Calculated properties

r²SCAN+rVV10 run on SF4 adsorbed on bare α-Al2O3(0001), coverage 0.73 per nm², intact (remark: partly dissociated, with a bond stretched by over 18%; at best metastable, as a reacted form is lower in r2SCAN+rVV10) finished: shortest bond from adsorbate S to surface O = 2.04 Å, shortest bond from adsorbate F to surface Al = 1.78 Å, largest change in S-F bond length on adsorption = 0.408 Å